Simulation summary

Task: estimate the RPBE//rev-vdW-DF2 result for Si$_3$H$_8$* scission to SiH$_3$SiHSiH$_3$* + H* on Si-terminated IrSi (011) (axis convention b < a < c) precovered by 5.1 F nm⁻² (slab cell with a surface area of 1.57 nm²) (remark: any barrier to entering the layer is left out; the saddle is mainly another motion than the bond's breaking).
Answer: transition-state energy referenced to the vapor-phase reactant 0.42 eV

Q: What does HSE06 give for a Rh$_\text{In}$ center in InAlP$_2$ (space group P$\bar{4}$m2, tetragonal) (atoms exchanged with reservoirs of the pure elements) (remark: a hybrid suits this metal reservoir poorly; not checked against measurements)?
A: The ΔE$_f$(q = -2) with the Fermi energy at the VBM is 4.38 eV.

Task: estimate the ωB97M-V/SMD//B3LYP-D4 with no outer waters result for the aqueous conversion of [TiO(C2H4O2)2(H2O)3]²⁺ (distorted octahedral, singlet, ligand bound by 2 carboxyl O, protonated at carboxyl O ×2) to [Ti(C2H3O2)(C2H4O2)(OH)(H2O)3]²⁺ (pentagonal bipyramidal, singlet, ligand bound by 3 carboxyl O, protonated at carboxyl O) (balanced by liquid water; ligand, in any protonation state: acetate) (remark: not checked against measurements).
Answer: standard ΔG at 25 °C 7.3 kJ mol⁻¹

Task: estimate the r2SCAN+rVV10 result for the etch step *Ta + *OH + HF(g) → *Ta-F + H2O(g) (HF turning OH into H2O) on OH-functionalized amorphous Ta$_2$O$_5$ at 4.7 OH/nm² (r(Ta–O) 1.90, 1.90, 1.90, 2.04, 2.09 and 2.10 Å in the initial state, 1.27 nm² cell) (remark: not checked against measurements; one patch of a glass that a learned potential made; the surface is metastable, as it has a lower form).
Answer: E$_{rxn}$ (non-interacting products minus non-interacting reactants) 0.41 eV, overall reaction energy at the best site identified (reactants and products both separated) -0.57 eV and reaction energy ΔE$_r$ (free reactants to adsorbed products, desorption excluded) -0.91 eV

Q: What does r2SCAN with HSE06 band edges give for interstitial Ar in Al8SbAs7 (space group F-43m) (an ordered alloy, in the growth that favours it most, with chemical potentials relative to the elements of 0 eV for Ar) (remark: a lower state may be missing; not checked against measurements)?
A: The ΔE$_f$(q = 0) with the Fermi energy at the VBM is 4.20 eV and the formation energy with the Fermi level at midgap is 4.20 eV.

Q: What does r2SCAN+rVV10 give for a bilayer of GaSe-type GaInS2 (S-In-Ga-S from the bottom) on HfSe2 with its upper layer shifted 7/12 of the cell's long diagonal from AbC CbbC stacking (sites lettered from the bottom, anions in capitals, strained to a common lattice, AbC AccA is at 1/3) (remark: not checked against measurements)?
A: The energy relative to AbC AccA stacking is 17.47 meV per unit cell, the vertical separation between the closest atomic planes of neighboring layers is 3.212 Å and the potential step ΔV (upper minus lower vacuum) is 342.7 mV.

Task: estimate the optB88-vdW//rev-vdW-DF2 result for SiH$_4$* → SiH$_3$* + H* on Si-terminated Mo$_3$Si(110) with 8.9 Si/nm² preadsorbed (slab cell with a surface area of 1.35 nm²) (remark: the same calculation in rev-vdW-DF2 missed its lab check on clean surfaces' barriers; it binds differently on the clean surface).
Answer: TS energy shift, covered minus clean surface, gas-referenced 1.31 eV

Q: What does DD-PBE0 on HSE06 geometries give for Cl on O's site next to Hf on Zr's site in monoclinic ZrO2 (space group P21/c) (charge 0, spin 1/2, on the O site with 3 Zr at a mean 2.09 Å, about C1 symmetry)?
A: The net unpaired spin on all chlorine atoms combined is 0.01 electrons, the net unpaired spin on all hafnium atoms combined is 0.00 electrons, the net unpaired spin on all oxygen atoms combined is 0.28 electrons and the net unpaired spin on all zirconium atoms combined is 0.70 electrons.